Computed values

C8H12CdN6S4 (P21/c, No. 14) was studied in r2SCAN+rVV10, where its mean net atomic charge of Cd from Bader analysis equals 1.20 e, its mean net atomic charge of C from Bader analysis equals 0.42 e, its mean net atomic charge of N from Bader analysis equals -1.31 e, its mean net atomic charge of H from Bader analysis equals 0.23 e and its mean net atomic charge of S from Bader analysis equals 0.14 e.
Within r2SCAN+rVV10, CaAl2N8H16 (Pc, No. 7) is found to have a V_zz(Ca) of -0.60 ×10²¹ V/m², a (V_xx − V_yy)/V_zz at the Ca site of 0.80, an unsigned quadrupole coupling constant (QCC) of Ca of 0.588 MHz and a Ca NQR frequency ν_NQR (highest line) of 0.117 MHz.